First-principles data

compound, space group, functional, result
Rh2VO6, P321, r2SCAN meta-GGA, ρλ along the worst axis 67.0 ×10⁻¹⁶ Ω m²; spin polarization of the current -100 %
Mn1 Mo1 N4 Rb2, "C2, No. 5", r2SCAN meta-GGA, ρλ along the worst axis 219 ×10⁻¹⁶ Ω m²; spin polarization of the current 82 %
IrGa3, Imm2, r2SCAN meta-GGA, ρλ along the worst axis 84.7 ×10⁻¹⁶ Ω m²
orthorhombic Mn2B, Fddd, r2SCAN meta-GGA, ρλ along the worst axis 129 ×10⁻¹⁶ Ω m²
ordered LaZn₂Ga₀.₅Al₁.₅, "P4̄m2, No. 115", r2SCAN meta-GGA, ρλ along the worst axis 22.3 ×10⁻¹⁶ Ω m²
Au3 Ca2 Ga1, "Fmmm, No. 69", r2SCAN meta-GGA, ρλ along the worst axis 17.4 ×10⁻¹⁶ Ω m²
Sc5ZnSn3, P63/mcm, r2SCAN meta-GGA, ρλ along the worst axis 35.2 ×10⁻¹⁶ Ω m²
Co1 Mn3 Ti4, "Pmmm, No. 47", r2SCAN meta-GGA, ρλ along the worst axis 12.8 ×10⁻¹⁶ Ω m²; spin polarization of the current -6 %